[rev-vdW-DF2] AgCuAsO4 [I-4, no. 82], applied [100]–[001] shear of +4.5%: largest spin moment on one atom = 0.535 μB
[PBEsol+SOC] GdInO3 [R-3c]: largest spin moment on one atom = 6.740 μB, largest orbital moment on one atom, in size = 0.017 μB
[DD-RSH-CAM] Sc3VO4Br4 [Fmm2, no. 42], 6 GPa: largest spin moment on one atom = 1.676 μB
[HSE] Ti3RhCo2 [P4/mmm] (remark: doubtful): largest spin moment on one atom = 1.815 μB